* reaction Cu(CF3C(O)CC(CF3)O)(cod)* → Cu(cod)* + CF3C(O)CC(CF3)O* on Al-terminated θ-CuAl2(001), cod: 1,5-cyclooctadiene: rev-vdW-DF2 (remark: this method missed its lab check; the barrier may be far too high, as the path may not begin at the reactant's lowest pose) activation energy (Ea) relative to the adsorbed reactant state 0.49 eV
* the reaction CHC* → CH* + C* on Co/Si-terminated CoSi(100): harmonic transition-state theory on optB88-vdW//rev-vdW-DF2 (remark: the same calculation in rev-vdW-DF2 missed its lab check on barriers) log10 of the forward rate constant in s⁻¹ at 200 °C -3.5, log10 of the forward rate constant in s⁻¹ at 300 °C -0.7, log10 of the forward rate constant in s⁻¹ at 400 °C 1.3
* monoclinic (P21/c) HfO2 with uncompensated vacancies on 3.12% of the O sites, stress-free, Hf32O62 cell: r2SCAN+rVV10 average dynamical charge of Hf, Born (transverse) 5.06 e, average dynamical charge of O, Born (transverse) -2.61 e
* gaseous Si(CH2Ph)F3, name: (benzyl)trifluorosilane: PBE0-D3(BJ)//ωB97X-D3(BJ) (remark: not checked against measurements; the ion is at best metastable) vertical photodetachment energy of the anion 1.55 eV
* gaseous TeOF4, name: tetrafluorooxotellurium: ωB97X-D3(BJ) largest ∠F–Te–O 124 deg
* O-deficient site (V_O) with added N close to the a-Al2O3/a-InGa3Zn2O8 interface, depth in a-Al2O3 = 0.4 Å, relative to interface 2: HSE06 (remark: one site in one model) total spin magnetization in charge state +4 1 Bohr magnetons, nearest-neighbor distance of the N atom, to O, charge state +4 1.307 Å, atomic charge of N in the intrinsic atomic orbital basis, charge state +4 0.04 e, highest Hirshfeld atomic spin density, on N, q = +4 0.58 Bohr magnetons
* gas-phase dissociative electron attachment e⁻ + MoO2(NEtMe) → MoO2 + NEtMe⁻: r2SCAN-D4//ωB97X-D3(BJ) (remark: not checked against measurements) 0 K thermochemical limit for the reaction 3.28 eV
* cubic cadmium selenide (F-43m), shifted (110) APB, after in-plane rigid-body translation from the ideal configuration: r2SCAN dilatation normal to the fault plane 0.37 Å